DFT results

amorphous gallium zinc oxide with an atomic Ga:Zn ratio of 5:1, O atom (bonded to 3 Ga at 1.84 to 1.96 Å) (the higher in coupling of 2 such), sample 2, generated by quenching, no defect introduced
functional: HSE06 on r²SCAN geometries
remark: such values missed their lab check; a learned potential made the glass
¹⁷O QCC (C_Q): 5.36 MHz

gaseous Ti(MeCp)I3⁻, doublet, anion of: triiodo(methylcyclopentadienyl)titanium
functional: ωB97X-D3(BJ)
smallest I-Ti-MeCp angle: 113 degrees
largest I-Ti-MeCp angle: 120 degrees

activated complex through which CuCl and Al(C2H5)3 exchange ligands in the gas phase to form Cu(C2H5) and Al(C2H5)2Cl, step 2 of the 2-step singlet mechanism
functional: ωB97X-D3(BJ)
Al-Cl bond distance (bond that forms during the reaction): 2.18 angstrom
MBO(Al–Cl) for the bond formed during the reaction: 1.02

Si(001)-(2×1):H surface with SB steps of the nonrebonded type, bare only at the reaction site, reaction Ge2H6(g) → Ge2H5* + H* (dissociative adsorption) at two neighbouring atoms of a step's edge (bare Si and bare Si), cell cross-section 4.73 nm² parallel to the surface
functional: transition-state theory on RPBE//r²SCAN+rVV10
remark: r2SCAN+rVV10 missed its lab check on barriers; a barrierless path may exist; a spin crossing wasn't calculated
log10 of the reaction rate per free site in s⁻¹ from the gas at 1 Torr and 400 °C: -1.9
log10 of the reaction rate per free site in s⁻¹ from the gas at 1 Torr and 600 °C: -1.1
log10 of the reaction rate per free site in s⁻¹ from the gas at 1 Torr and 800 °C: -0.5
log10 of the reaction rate per free site in s⁻¹ from the gas at 1 Torr and 1000 °C: -0.1

gas-phase ligand-exchange reaction WF6 + AlH(CH3)2 → WHF5 + Al(CH3)2F
functional: transition-state theory with Eckart tunneling on PW6B95-D3(BJ)//ωB97X-D3(BJ)
remark: not checked against measurements; overstated, as the saddle lies below the reactants
log₁₀[k∞(100 °C)/(cm³ molec⁻¹ s⁻¹)]: -14.0
log₁₀[k∞(200 °C)/(cm³ molec⁻¹ s⁻¹)]: -14.0
log₁₀[k∞(300 °C)/(cm³ molec⁻¹ s⁻¹)]: -13.9
log₁₀[k∞(400 °C)/(cm³ molec⁻¹ s⁻¹)]: -13.9

MoO(NH)Cl*-to-MoO(HCl)N* conversion on Mo/N-terminated beta-Mo2N(001)
functional: rev-vdW-DF2
N-H bond length in the transition state (breaking bond): 2.46 angstrom
forming Cl-H bond distance at the TS: 1.32 angstrom
ν_imag of the transition state (magnitude, slab frozen): 219 cm-1
total net Bader charge of the adsorbed species in the TS geometry: -0.84 e
ZPE correction to the forward barrier: -0.12 eV

o-HfO2 (Pca2₁, polar) with 3.12% of O sites vacant and uncompensated, (111) layer strained -2% along both in-plane axes, Hf32O62 cell, single ferroelectric domain, long axis labeled 1, polarized along axis 3 relative to the fluorite structure
functional: PBEsol
remark: not checked against measurements
piezoelectric constant e33: -2.00 C m⁻²
piezoelectric constant e31: -1.09 C m⁻²
piezoelectric constant e32: -1.46 C m⁻²
piezoelectric constant e15: -0.09 C m⁻²
piezoelectric constant e24: 0.75 C m⁻²

gaseous HfI(NMe2)2⁻, singlet, anion of: bis(dimethylamido)iodohafnium
functional: ωB97X-D3(BJ)
Hf partial atomic charge (Hirshfeld): 0.10 e
I partial atomic charge (Hirshfeld): -0.40 e
net charge on each dimethylamido ligand from Hirshfeld population analysis: -0.34 e